Calculated properties

| compound | space group | system | functional | result |
|---|---|---|---|---|
| hexagonal Hf6GaSb2 | P-62m, No. 189 | - | MACE-MPA-0 (machine-learned potential) | formation energy -0.46 eV/atom |
| tetragonal BaPt2Zn2 | I4/mmm, No. 139 | neutral Ba vacancy defect, 25-atom supercell | r²SCAN+SOC | electronic density of states near the Fermi level (within about 0.4 eV) 0.362 states/eV per atom |